First-principles data

rev-vdW-DF2 predicts that Zr(CH2)(CH3) adsorbed on Al-terminated D023-ZrAl3(110) has a d_min(Zr–Al), adsorbate Zr to surface Al of 2.64 Å, a nearest-neighbour distance from adsorbate Zr to surface Zr of 3.60 Å, a d_min(C–Al), adsorbate C to surface Al of 2.10 Å, a longest zirconium-carbon bond length in the adsorbate of 2.33 Å, a d_Zr–H of the adsorbed species of 2.28 Å and a longest carbon-hydrogen bond length in the adsorbate of 1.12 Å.